Task: estimate the DD-PBE0 on HSE06 geometries result for an Ir interstitial defect (Ir_i) in diamond cubic elemental silicon (charge 0, spin 1/2, about Cs symmetry, nucleus: Si with 4 Si at 2.35 to 2.37 Å, 3.8 Å from the atom with the most spin, mean of 2 alike).
Answer: spin-up minus spin-down electron count in the atom's Voronoi cell 0.015 electrons